Simulation summary

When Co solute at the Σ7(321)[-111] STGB of fcc Cu (most stable site, one solute atom per 0.96 nm²) is calculated with r2SCAN, the shortest Co-Cu distance from the solute is 2.45 Å, the net Bader charge of the Co solute is 0.21 e, the μ_Hirshfeld(Co solute) is 1.85 Bohr magnetons and the Voronoi cell volume of the Co solute is 11.8 Å3. When cobalt at the coincidence-lattice interface of copper (111) with the titanium-terminated (111) face of TiN (most stable site, one solute atom per 0.66 nm², matched at 4:3 surface cells, rotated by 30°, TiN strained by -2.4% and -2.4%) is calculated with r2SCAN (remark: an idealized interface, with no sites tried inside the TiN), the shortest Co-Cu distance from the solute is 2.40 Å, the shortest Co-Ti distance from the solute is 2.41 Å, the net Bader charge of the Co solute is -0.20 e, the μ_Hirshfeld(Co solute) is 1.67 Bohr magnetons and the Voronoi cell volume of the Co solute is 12.4 Å3. When Co at the coincidence boundary between Cu (111) and Ti (0001) (most stable site, one solute atom per 0.66 nm², matched at 4:3 surface cells, rotated by 30°, Ti strained by -0.6% and -0.6%) is calculated with r2SCAN (remark: an idealized interface, with no sites tried inside the Ti), the shortest Co-Cu distance from the solute is 2.42 Å, the shortest Co-Ti distance from the solute is 2.62 Å, the μ_Hirshfeld(Co solute) is 1.60 Bohr magnetons and the Voronoi cell volume of the Co solute is 12.1 Å3.